Within r2SCAN, Cd4P2Se (P-6m2) is found to have a density of 5.039 g/cm³, an avg. NN distance r_NN of 2.513 Å, a unit cell dimension a of 4.468 Å, a c lattice constant of 11.26 Å and a mean distance d_avg of the 4 nearest atoms from the P site of 2.545 Å.